[HSE06 on r2SCAN geometries] a-InGaZnO4 model prepared by cooling at 270 K/ps, H atom (neighbours Ga at 1.71 Å (which has 3 O), Zn at 1.76 Å (3 O); nearest O at 2.60 and 2.73 Å) at an O vacancy holding one H (charge 0; as H on metal; the missing O was bonded to 1 In, 1 Ga and 2 Zn; nearest metals Ga at 1.8 Å, Zn at 2.1 Å, In at 2.4 Å, Zn at 2.6 Å and Ga at 2.6 Å) (remark: a learned potential made the glass; this form is never the stable one in HSE06): net s spin on the atom (in its PAW sphere) = 0.006 electrons
[r2SCAN meta-GGA] amorphous InGaZnO_x (In/Ga/Zn molar ratio 1/1/2), O atom (neighbours Ga at 1.83 Å (which has 3 O), Zn at 1.95 Å (4 O), Zn at 1.97 Å (4 O); 2.77 Å from the defect) at an O vacancy (charge +1; the missing O was bonded to 1 In, 1 Ga and 2 Zn; nearest metals Ga at 1.9 Å, Zn at 1.9 Å, In at 2.1 Å, Zn at 2.4 Å and In at 3.3 Å) (remark: a learned potential made the glass; it may ionize in a larger cell; this form is never the stable one in HSE06): net s spin on the atom (in its PAW sphere) = 0.005 electrons, net p spin on the atom (in its PAW sphere) = 0.057 electrons
[HSE06 on r2SCAN geometries] amorphous In-Ga-Zn oxide (In:Ga:Zn = 1:4:1), Ga atom (neighbours O at 1.85, 1.88, 1.89 and 1.96 Å; nearest metal Ga at 2.93 Å; 5.03 Å from the defect) at an O vacancy holding two H (charge +1; as H2; the missing O was bonded to 3 Ga; nearest metals Ga at 1.9 Å, Ga at 2.4 Å, Ga at 2.8 Å, Ga at 3.0 Å and Ga at 3.2 Å) (remark: a learned potential made the glass; this form is never the stable one in HSE06): net s spin on the atom (in its PAW sphere) = 0.003 electrons, net p spin on the atom (in its PAW sphere) = 0.002 electrons, net d spin on the atom (in its PAW sphere) = 0.000 electrons
[r2SCAN meta-GGA] amorphous Ga-Zn oxide (Ga:Zn = 1:1), O atom (neighbours Ga at 1.83 Å (which has 4 O), Zn at 2.00 Å (4 O), Zn at 2.04 Å (4 O), Ga at 2.21 Å (4 O); 3.37 Å from the defect) at an O vacancy (charge +1; the missing O was bonded to 2 Ga and 1 Zn; nearest metals Ga at 1.8 Å, Zn at 2.0 Å, Ga at 2.7 Å, Ga at 3.5 Å and Ga at 3.6 Å) (remark: a learned potential made the glass; this form is never the stable one in HSE06): net s spin on the atom (in its PAW sphere) = 0.005 electrons, net p spin on the atom (in its PAW sphere) = 0.039 electrons